First-principles data

Within r2SCAN, an O atom (bonded to 3 In and 1 Ga; 3.87 Å from the defect) at an O vacancy (charge +2; the missing O was bonded to 2 In and 1 Ga; nearest metals Ga at 2.0 Å, In at 2.0 Å, In at 2.5 Å, In at 3.4 Å and In at 3.4 Å) in amorphous In-Ga oxide (In:Ga = 2:1) (remark: such values missed their lab check; a learned potential made the glass) is found to have a ¹⁷O quadrupole coupling constant (C_Q) of -3.18 MHz and an EFG asymmetry parameter η of 0.89.
Within LAK on r²SCAN geometries, an O atom (bonded to 1 In, 1 Ga and 1 Zn at 1.82 to 2.23 Å) in amorphous In-Ga-Zn oxide (In:Ga:Zn = 3:2:1) (defect-free, quenched sample 7) (remark: such values missed their lab check; a learned potential made the glass) is found to have a ¹⁷O quadrupole coupling constant (C_Q) of -3.39 MHz.
Within LAK on r²SCAN geometries, an O atom (bonded to 2 In and 1 Zn at 1.89 to 2.20 Å) in amorphous In-Ga-Zn-O (In:Ga:Zn = 2:3:1) (melt-quench model no. 3, without defects) (remark: such values missed their lab check; a learned potential made the glass) is found to have a ¹⁷O quadrupole coupling constant (C_Q) of 6.40 MHz.
Within LAK on r²SCAN geometries, an O atom (bonded to 2 In and 1 Ga; 3.00 Å from the defect) at an O vacancy (charge 0; the missing O was bonded to 1 In and 2 Ga; nearest metals Ga at 1.2 Å, In at 2.2 Å, Ga at 2.6 Å, Ga at 2.8 Å and Ga at 3.5 Å) in amorphous InGaO_x (In/Ga = 1/2) (remark: such values missed their lab check; a learned potential made the glass) is found to have a ¹⁷O quadrupole coupling constant (C_Q) of 4.06 MHz.
An O atom (bonded to 1 In and 2 Ga at 1.81 to 2.57 Å) in amorphous InGaO_x (In/Ga = 1/5) (melt-quench model no. 3, without defects) was studied in r²SCAN with semicore states (remark: such values missed their lab check; a learned potential made the glass; the sign means little, as η is near 1), where its ¹⁷O quadrupole coupling constant (C_Q) equals 4.80 MHz.
Within LAK on r²SCAN geometries, an O atom (bonded to 1 In and 3 Zn; 3.17 Å from the defect) at interstitial H (charge -1; as H on metal; nearest metals Zn at 1.7 Å, Zn at 1.8 Å, Zn at 2.9 Å, Zn at 2.9 Å and In at 3.1 Å) in amorphous In-Ga-Zn-O (In:Ga:Zn = 5:1:6) (remark: such values missed their lab check; a learned potential made the glass; usually not the lowest form at this charge) is found to have a ¹⁷O quadrupole coupling constant (C_Q) of 2.33 MHz.
An O atom (bonded to 3 Ga at 1.85 to 2.08 Å) in amorphous In-Ga-Zn-O (In:Ga:Zn = 1:4:1) (melt-quench model no. 6, without defects) was studied in r²SCAN with semicore states (remark: such values missed their lab check; a learned potential made the glass), where its ¹⁷O quadrupole coupling constant (C_Q) equals 5.39 MHz.
An O atom (bonded to 2 Ga and 1 Zn; 3.46 Å from the defect) at interstitial H (charge +1; as a hydroxyl; nearest metals Zn at 2.2 Å, Zn at 2.5 Å, Ga at 2.7 Å, Zn at 2.7 Å and Ga at 2.8 Å) in amorphous GaZnO_x (Ga/Zn = 1/1) was studied in LAK on r²SCAN geometries (remark: such values missed their lab check; a learned potential made the glass; includes a lasting rearrangement of the glass), where its ¹⁷O quadrupole coupling constant (C_Q) equals 5.21 MHz.
An O atom (bonded to 4 In at 2.11 to 2.31 Å) in amorphous In-Ga-Zn-O (In:Ga:Zn = 10:1:1) (melt-quench model no. 6, without defects) was studied in r²SCAN with semicore states (remark: such values missed their lab check; a learned potential made the glass), where its ¹⁷O quadrupole coupling constant (C_Q) equals -2.07 MHz.
An O atom (bonded to 1 In, 1 Ga and 2 Zn; 3.44 Å from the defect) at an O vacancy (charge 0; the missing O was bonded to 3 In and 1 Ga; nearest metals In at 1.9 Å, In at 2.1 Å, In at 2.3 Å, Ga at 2.9 Å and Zn at 3.3 Å) in amorphous In-Ga-Zn-O (In:Ga:Zn = 3:1:2) was studied in r2SCAN (remark: such values missed their lab check; a learned potential made the glass), where its ¹⁷O quadrupole coupling constant (C_Q) equals -3.44 MHz and its EFG asymmetry parameter η equals 0.81.
An O atom (bonded to 3 In; 3.87 Å from the defect) at an O vacancy (charge +2; the missing O was bonded to 3 In and 1 Ga; nearest metals In at 2.0 Å, In at 2.0 Å, Ga at 2.2 Å, In at 2.6 Å and Ga at 3.7 Å) in amorphous In-Ga oxide (In:Ga = 3:1) was studied in LAK on r²SCAN geometries (remark: such values missed their lab check; a learned potential made the glass), where its ¹⁷O quadrupole coupling constant (C_Q) equals 4.40 MHz.
An O atom (bonded to 2 In and 2 Zn; 3.53 Å from the defect) at an O vacancy holding one H (charge +1; as H on metal; the missing O was bonded to 1 In and 3 Zn; nearest metals In at 1.8 Å, Zn at 2.1 Å, Zn at 2.3 Å, Zn at 3.1 Å and Zn at 3.3 Å) in amorphous In-Zn oxide (In:Zn = 1:1) was studied in LAK on r²SCAN geometries (remark: such values missed their lab check; a learned potential made the glass; includes a lasting rearrangement of the glass), where its ¹⁷O quadrupole coupling constant (C_Q) equals -3.46 MHz.
An O atom (bonded to 2 Ga and 1 Zn; 3.22 Å from the defect) at interstitial H (charge -1; as a hydroxyl; nearest metals Ga at 2.5 Å, Zn at 2.5 Å, Ga at 2.6 Å, Ga at 2.7 Å and Ga at 2.9 Å) in amorphous GaZnO_x (Ga/Zn = 5/1) was studied in LAK on r²SCAN geometries (remark: such values missed their lab check; a learned potential made the glass; metals trap two of the electrons), where its ¹⁷O quadrupole coupling constant (C_Q) equals 5.22 MHz.
An O atom (bonded to 4 In at 2.13 to 2.53 Å) in amorphous In-Zn oxide (In:Zn = 1:2) (defect-free, quenched sample 3) was studied in r²SCAN with semicore states (remark: such values missed their lab check; a learned potential made the glass), where its ¹⁷O quadrupole coupling constant (C_Q) equals 2.33 MHz.
Within LAK on r²SCAN geometries, an O atom (bonded to 3 In and 1 Zn at 2.09 to 2.28 Å) in amorphous InZnO_x (In/Zn = 2/1) (melt-quench model no. 7, without defects) (remark: such values missed their lab check; a learned potential made the glass) is found to have a ¹⁷O quadrupole coupling constant (C_Q) of 2.04 MHz.
Within LAK on r²SCAN geometries, an O atom (bonded to 4 Zn; 3.21 Å from the defect) at interstitial H (charge +1; as a hydroxyl; nearest metals Zn at 2.2 Å, Zn at 2.3 Å, Zn at 2.4 Å, Zn at 2.5 Å and Zn at 2.6 Å) in amorphous In-Zn oxide (In:Zn = 1:5) (remark: such values missed their lab check; a learned potential made the glass) is found to have a ¹⁷O quadrupole coupling constant (C_Q) of 3.67 MHz.